We ran r²SCAN on a Ga atom (bonded to 6 O; 3.31 Å from the defect) at an O vacancy holding one H (charge -1; as H on metal; the missing O was bonded to 3 Ga; nearest metals Ga at 1.1 Å, Ga at 1.6 Å, Ga at 2.5 Å, Ga at 3.1 Å and Ga at 3.4 Å) in glassy Ga₂O₃ (remark: not checked against measurements; a learned potential made the glass; metals trap two of the electrons, and in HSE06 such forms are almost never as stable as charge +1; without the cell's charged background, about 0.2 eV higher per unit of positive charge; with the core hole its sign may differ) and found that its initial-state contribution to the Ga 1s binding energy shift from the average over Ga atoms in the defect-free film is -0.34 eV and its ΔEB(Ga 1s, initial state) with respect to the same site in the defect-free cell is 0.17 eV.
We ran r²SCAN on a Ga atom (bonded to 4 O; to 5 O without the defect; 2.03 Å from the defect) at an O vacancy (charge +2; the missing O was bonded to 1 In and 2 Ga; nearest metals In at 1.9 Å, Ga at 2.0 Å, Ga at 2.1 Å, In at 3.3 Å and In at 3.4 Å) in amorphous In-Ga oxide (In:Ga = 1:2) (remark: not checked against measurements; a learned potential made the glass; includes a lasting rearrangement of the glass; without the cell's charged background, about 0.2 eV higher per unit of positive charge; with the core hole its sign may differ) and found that its initial-state contribution to the Ga 1s binding energy shift from the average over Ga atoms in the defect-free film is 0.14 eV and its ΔEB(Ga 1s, initial state) with respect to the same site in the defect-free cell is 0.38 eV.
When a Ga atom (bonded to 4 O; 2.74 Å from the defect) at interstitial H (charge -1; as a hydroxyl; nearest metals Ga at 2.4 Å, In at 2.6 Å, In at 2.7 Å, Ga at 2.7 Å and Ga at 2.9 Å) in InGaZnO₄ (amorphous, low density, 5.53 g/cm³) is calculated with r²SCAN (remark: not checked against measurements; a learned potential made the glass; metals trap two of the electrons, and in HSE06 such forms are almost never as stable as charge +1; without the cell's charged background, about 0.2 eV higher per unit of positive charge; with the core hole its sign may differ), the initial-state contribution to the Ga 1s binding energy shift from the average over Ga atoms in the defect-free film is 0.01 eV and the ΔEB(Ga 1s, initial state) with respect to the same site in the defect-free cell is -0.04 eV.
We ran r²SCAN on a Ga atom (bonded to 5 O; to 4 O without the defect; 2.96 Å from the defect) at an O vacancy holding one H (charge -1; as H on metal; the missing O was bonded to 3 Ga; nearest metals Ga at 1.5 Å, Ga at 1.7 Å, Ga at 1.9 Å, Ga at 3.3 Å and Ga at 3.5 Å) in amorphous gallium-zinc oxide (5:1 Ga:Zn) (remark: not checked against measurements; a learned potential made the glass; metals trap two of the electrons, and in HSE06 such forms are almost never as stable as charge +1; without the cell's charged background, about 0.2 eV higher per unit of positive charge; with the core hole its sign may differ) and found that its initial-state contribution to the Ga 1s binding energy shift from the average over Ga atoms in the defect-free film is 0.11 eV and its ΔEB(Ga 1s, initial state) with respect to the same site in the defect-free cell is -0.18 eV.
When a Ga atom (bonded to 4 O; 3.52 Å from the defect) at an O vacancy (charge 0; the missing O was bonded to 2 In, 1 Ga and 1 Zn; nearest metals Ga at 1.8 Å, In at 2.1 Å, In at 2.1 Å, Zn at 2.5 Å and Ga at 3.5 Å) in a-In–Ga–Zn–O with cation ratio In:Ga:Zn = 5:1:3 is calculated with r²SCAN (remark: not checked against measurements; a learned potential made the glass; with the core hole its sign may differ), the initial-state contribution to the Ga 1s binding energy shift from the average over Ga atoms in the defect-free film is 0.06 eV and the ΔEB(Ga 1s, initial state) with respect to the same site in the defect-free cell is -0.25 eV.
We ran r²SCAN on a Ga atom (bonded to 4 O; 2.59 Å from the defect) at interstitial H (charge +1; as a hydroxyl; nearest metals Ga at 2.3 Å, Ga at 2.4 Å, Ga at 2.6 Å, Zn at 2.7 Å and In at 2.7 Å) in a-In–Ga–Zn–O with cation ratio In:Ga:Zn = 2:2:1 (remark: not checked against measurements; a learned potential made the glass; without the cell's charged background, about 0.2 eV higher per unit of positive charge; with the core hole its sign may differ) and found that its initial-state contribution to the Ga 1s binding energy shift from the average over Ga atoms in the defect-free film is 0.14 eV and its ΔEB(Ga 1s, initial state) with respect to the same site in the defect-free cell is 0.16 eV.
When a Ga atom (neighbours O at 1.82, 1.86 and 1.86 Å; H at 1.68 Å; nearest metal Zn at 2.91 Å; 1.68 Å from the defect) at an O vacancy holding one H (charge -1; as H on metal; the missing O was bonded to 3 Ga; nearest metals Ga at 1.9 Å, Ga at 1.9 Å, Ga at 2.3 Å, Zn at 3.2 Å and Ga at 3.3 Å) in amorphous gallium-zinc oxide (2:1 Ga:Zn) is calculated with r²SCAN (remark: not checked against measurements; a learned potential made the glass; metals trap two of the electrons, and in HSE06 such forms are almost never as stable as charge +1; without the cell's charged background, about 0.2 eV higher per unit of positive charge; with the core hole its sign may differ), the initial-state contribution to the Ga 1s binding energy shift from the average over Ga atoms in the defect-free film is 0.13 eV and the ΔEB(Ga 1s, initial state) with respect to the same site in the defect-free cell is 0.33 eV.
We ran r²SCAN on a Ga atom (bonded to 4 O; 2.08 Å from the defect) at an O vacancy (charge +2; the missing O was bonded to 1 In and 2 Ga; nearest metals Ga at 2.0 Å, Ga at 2.1 Å, In at 2.2 Å, Ga at 3.2 Å and In at 3.2 Å) in amorphous indium-gallium oxide (3:1 In:Ga) (remark: not checked against measurements; a learned potential made the glass; without the cell's charged background, about 0.2 eV higher per unit of positive charge; with the core hole its sign may differ) and found that its initial-state contribution to the Ga 1s binding energy shift from the average over Ga atoms in the defect-free film is 0.12 eV and its ΔEB(Ga 1s, initial state) with respect to the same site in the defect-free cell is 0.11 eV.
When a Ga atom (bonded to 5 O; 3.15 Å from the defect) at an O vacancy holding two H (charge 0; as two H on metals; the missing O was bonded to 1 In and 3 Ga; nearest metals Ga at 2.1 Å, Ga at 2.1 Å, In at 2.3 Å, Ga at 2.8 Å and In at 3.5 Å) in amorphous indium-gallium oxide (1:5 In:Ga) is calculated with r²SCAN (remark: not checked against measurements; a learned potential made the glass; with the core hole its sign may differ), the initial-state contribution to the Ga 1s binding energy shift from the average over Ga atoms in the defect-free film is -0.51 eV and the ΔEB(Ga 1s, initial state) with respect to the same site in the defect-free cell is -0.09 eV.
When a Ga atom (bonded to 5 O; 3.61 Å from the defect) at an O vacancy holding one H (charge +1; as H on metal; the missing O was bonded to 2 In and 1 Ga; nearest metals Ga at 1.7 Å, In at 2.1 Å, In at 3.3 Å, In at 3.5 Å and Ga at 3.6 Å) in a-In–Ga–Zn–O with cation ratio In:Ga:Zn = 2:3:1 is calculated with r²SCAN (remark: not checked against measurements; a learned potential made the glass; without the cell's charged background, about 0.2 eV higher per unit of positive charge; with the core hole its sign may differ), the initial-state contribution to the Ga 1s binding energy shift from the average over Ga atoms in the defect-free film is -0.07 eV and the ΔEB(Ga 1s, initial state) with respect to the same site in the defect-free cell is 0.20 eV.
When a Ga atom (bonded to 5 O; 3.76 Å from the defect) at an O vacancy (charge 0; the missing O was bonded to 3 In; nearest metals In at 1.7 Å, In at 2.0 Å, In at 2.6 Å, Zn at 3.3 Å and In at 3.6 Å) in a-In–Ga–Zn–O with cation ratio In:Ga:Zn = 3:1:1 is calculated with r²SCAN (remark: not checked against measurements; a learned potential made the glass; with the core hole its sign may differ), the initial-state contribution to the Ga 1s binding energy shift from the average over Ga atoms in the defect-free film is -0.35 eV and the ΔEB(Ga 1s, initial state) with respect to the same site in the defect-free cell is -0.10 eV.
We ran r²SCAN on a Ga atom (bonded to 4 O; 3.42 Å from the defect) at interstitial H (charge -1; as H on metal; nearest metals Zn at 1.8 Å, In at 1.9 Å, Ga at 2.9 Å, Zn at 3.1 Å and In at 3.1 Å) in amorphous In-Ga-Zn oxide (In:Ga:Zn = 3:2:1) (remark: not checked against measurements; a learned potential made the glass; usually not the lowest form at this charge; without the cell's charged background, about 0.2 eV higher per unit of positive charge; with the core hole its sign may differ) and found that its initial-state contribution to the Ga 1s binding energy shift from the average over Ga atoms in the defect-free film is -0.11 eV and its ΔEB(Ga 1s, initial state) with respect to the same site in the defect-free cell is -0.24 eV.
We ran r²SCAN on a Ga atom (bonded to 4 O; 3.73 Å from the defect) at interstitial H (charge -1; as H on metal; nearest metals Zn at 1.6 Å, In at 2.0 Å, Zn at 3.0 Å, Ga at 3.1 Å and Zn at 3.2 Å) in a-In–Ga–Zn–O with cation ratio In:Ga:Zn = 5:1:6 (remark: not checked against measurements; a learned potential made the glass; usually not the lowest form at this charge; without the cell's charged background, about 0.2 eV higher per unit of positive charge; with the core hole its sign may differ) and found that its initial-state contribution to the Ga 1s binding energy shift from the average over Ga atoms in the defect-free film is 0.23 eV and its ΔEB(Ga 1s, initial state) with respect to the same site in the defect-free cell is 0.03 eV.
We ran r²SCAN on a Ga atom (bonded to 4 O; 3.74 Å from the defect) at interstitial H (charge -1; as a hydroxyl; nearest metals Ga at 2.3 Å, Zn at 2.4 Å, Ga at 2.7 Å, Ga at 2.8 Å and Zn at 2.9 Å) in amorphous gallium-zinc oxide (1:2 Ga:Zn) (remark: not checked against measurements; a learned potential made the glass; metals trap two of the electrons, and in HSE06 such forms are almost never as stable as charge +1; without the cell's charged background, about 0.2 eV higher per unit of positive charge; with the core hole its sign may differ) and found that its initial-state contribution to the Ga 1s binding energy shift from the average over Ga atoms in the defect-free film is 0.13 eV and its ΔEB(Ga 1s, initial state) with respect to the same site in the defect-free cell is 0.23 eV.
We ran r²SCAN on a Ga atom (bonded to 4 O; 3.25 Å from the defect) at interstitial H (charge +1; as a hydroxyl; nearest metals Zn at 2.4 Å, Zn at 2.5 Å, Ga at 2.6 Å, In at 2.7 Å and In at 2.8 Å) in a-In–Ga–Zn–O with cation ratio In:Ga:Zn = 4:2:3 (remark: not checked against measurements; a learned potential made the glass; without the cell's charged background, about 0.2 eV higher per unit of positive charge; with the core hole its sign may differ) and found that its initial-state contribution to the Ga 1s binding energy shift from the average over Ga atoms in the defect-free film is 0.27 eV and its ΔEB(Ga 1s, initial state) with respect to the same site in the defect-free cell is 0.07 eV.
We ran r²SCAN on a Ga atom (bonded to 4 O; to 5 O without the defect; 2.23 Å from the defect) at an O vacancy (charge +2; the missing O was bonded to 2 In and 2 Ga; nearest metals Ga at 2.2 Å, In at 2.6 Å, In at 2.7 Å, Ga at 2.7 Å and Ga at 3.4 Å) in amorphous indium-gallium oxide (2:1 In:Ga) (remark: not checked against measurements; a learned potential made the glass; without the cell's charged background, about 0.2 eV higher per unit of positive charge; with the core hole its sign may differ) and found that its initial-state contribution to the Ga 1s binding energy shift from the average over Ga atoms in the defect-free film is 0.04 eV and its ΔEB(Ga 1s, initial state) with respect to the same site in the defect-free cell is 0.39 eV.
When a Ga atom (bonded to 4 O; 3.09 Å from the defect) at interstitial H (charge -1; as H on metal; nearest metals Ga at 1.6 Å, Zn at 1.9 Å, Zn at 2.6 Å, Ga at 2.7 Å and Ga at 3.1 Å) in a-In–Ga–Zn–O with cation ratio In:Ga:Zn = 1:3:6 is calculated with r²SCAN (remark: not checked against measurements; a learned potential made the glass; usually not the lowest form at this charge; without the cell's charged background, about 0.2 eV higher per unit of positive charge; with the core hole its sign may differ), the initial-state contribution to the Ga 1s binding energy shift from the average over Ga atoms in the defect-free film is -0.56 eV and the ΔEB(Ga 1s, initial state) with respect to the same site in the defect-free cell is -0.26 eV.
When a Ga atom (neighbours O at 1.83, 1.86 and 1.95 Å; H at 1.57 Å; nearest metal In at 3.02 Å; 1.57 Å from the defect) at interstitial H (charge -1; as H on metal; nearest metals Ga at 1.6 Å, Zn at 2.4 Å, In at 2.7 Å, In at 3.3 Å and In at 3.3 Å) in a-In–Ga–Zn–O with cation ratio In:Ga:Zn = 2:1:1 is calculated with r²SCAN (remark: not checked against measurements; a learned potential made the glass; usually not the lowest form at this charge; without the cell's charged background, about 0.2 eV higher per unit of positive charge; with the core hole its sign may differ), the initial-state contribution to the Ga 1s binding energy shift from the average over Ga atoms in the defect-free film is 0.06 eV and the ΔEB(Ga 1s, initial state) with respect to the same site in the defect-free cell is -0.10 eV.
We ran r²SCAN on a Ga atom (with a share of the trapped electrons; neighbours O at 1.86, 1.90 and 1.99 Å; nearest metal In at 2.55 Å; 1.61 Å from the defect) at an O vacancy (charge 0; the missing O was bonded to 1 In and 2 Ga; nearest metals Ga at 1.6 Å, In at 2.2 Å, Ga at 3.1 Å, Ga at 3.7 Å and In at 3.8 Å) in amorphous indium-gallium oxide (1:1 In:Ga) (remark: not checked against measurements; a learned potential made the glass; with the core hole its sign may differ) and found that its initial-state contribution to the Ga 1s binding energy shift from the average over Ga atoms in the defect-free film is 0.14 eV and its ΔEB(Ga 1s, initial state) with respect to the same site in the defect-free cell is 0.23 eV.
We ran r²SCAN on a Ga atom (bonded to 5 O; 3.59 Å from the defect) at an O vacancy holding one H (charge -1; as H on metal; the missing O was bonded to 2 In, 1 Ga and 1 Zn; nearest metals Zn at 1.8 Å, In at 1.8 Å, Zn at 2.5 Å, In at 2.7 Å and In at 3.5 Å) in amorphous In-Ga-Zn oxide (In:Ga:Zn = 4:1:1) (remark: not checked against measurements; a learned potential made the glass; it may ionize in a larger cell; metals trap two of the electrons, and in HSE06 such forms are almost never as stable as charge +1; without the cell's charged background, about 0.2 eV higher per unit of positive charge; with the core hole its sign may differ) and found that its initial-state contribution to the Ga 1s binding energy shift from the average over Ga atoms in the defect-free film is 0.01 eV and its ΔEB(Ga 1s, initial state) with respect to the same site in the defect-free cell is 0.06 eV.
We ran r²SCAN on a Ga atom (bonded to 5 O; 3.02 Å from the defect) at interstitial H (charge +1; as a hydroxyl; nearest metals In at 2.5 Å, Ga at 2.7 Å, In at 2.7 Å, In at 2.9 Å and Ga at 2.9 Å) in a-In–Ga–Zn–O with cation ratio In:Ga:Zn = 2:1:2 (remark: not checked against measurements; a learned potential made the glass; without the cell's charged background, about 0.2 eV higher per unit of positive charge; with the core hole its sign may differ) and found that its initial-state contribution to the Ga 1s binding energy shift from the average over Ga atoms in the defect-free film is 0.01 eV and its ΔEB(Ga 1s, initial state) with respect to the same site in the defect-free cell is 0.09 eV.
When a Ga atom (bonded to 5 O; to 4 O without the defect; 3.56 Å from the defect) at interstitial H (charge -1; as H on metal; nearest metals Zn at 1.8 Å, In at 1.9 Å, Zn at 2.5 Å, In at 2.7 Å and Ga at 3.3 Å) in a-In–Ga–Zn–O with cation ratio In:Ga:Zn = 3:1:2 is calculated with r²SCAN (remark: not checked against measurements; a learned potential made the glass; usually not the lowest form at this charge; includes a lasting rearrangement of the glass; without the cell's charged background, about 0.2 eV higher per unit of positive charge; with the core hole its sign may differ), the initial-state contribution to the Ga 1s binding energy shift from the average over Ga atoms in the defect-free film is 0.03 eV and the ΔEB(Ga 1s, initial state) with respect to the same site in the defect-free cell is -0.36 eV.
We ran r²SCAN on a Ga atom (bonded to 4 O; 2.78 Å from the defect) at interstitial H (charge +1; as a hydroxyl; nearest metals Ga at 2.4 Å, Zn at 2.7 Å, In at 2.7 Å, Ga at 2.8 Å and In at 3.0 Å) in amorphous In-Ga-Zn oxide (In:Ga:Zn = 1:2:1) (remark: not checked against measurements; a learned potential made the glass; without the cell's charged background, about 0.2 eV higher per unit of positive charge; with the core hole its sign may differ) and found that its initial-state contribution to the Ga 1s binding energy shift from the average over Ga atoms in the defect-free film is 0.09 eV and its ΔEB(Ga 1s, initial state) with respect to the same site in the defect-free cell is 0.18 eV.
We ran r²SCAN on a Ga atom (neighbours O at 1.82, 1.82 and 1.83 Å; H at 1.69 Å; nearest metal Zn at 2.97 Å; 1.69 Å from the defect) at an O vacancy holding one H (charge +1; as H on metal; the missing O was bonded to 2 In, 1 Ga and 1 Zn; nearest metals Ga at 1.7 Å, In at 2.1 Å, In at 2.6 Å, Zn at 2.6 Å and Ga at 3.7 Å) in a-In–Ga–Zn–O with cation ratio In:Ga:Zn = 1:3:2 (remark: not checked against measurements; a learned potential made the glass; without the cell's charged background, about 0.2 eV higher per unit of positive charge; with the core hole its sign may differ) and found that its initial-state contribution to the Ga 1s binding energy shift from the average over Ga atoms in the defect-free film is 0.18 eV and its ΔEB(Ga 1s, initial state) with respect to the same site in the defect-free cell is 0.58 eV.